- HgCsTe$_{2}$ (space group Cccm): r2SCAN+rVV10 ω$_{p}$ 1.97 eV, RMS Fermi velocity 4.67 ×10⁵ m/s, resistivity–mean free path product (ρλ) 60.8 ×10⁻¹⁶ Ω m², ω$_{p}$,min 1.31 eV, ħω_p (max) 2.55 eV, best-axis ρλ 40.7 ×10⁻¹⁶ Ω m²
- β-brass (CuZn) (space group Pm-3m): r2SCAN ω$_{p}$ 9.89 eV, RMS Fermi velocity 14.1 ×10⁵ m/s, resistivity–mean free path product (ρλ) 7.13 ×10⁻¹⁶ Ω m²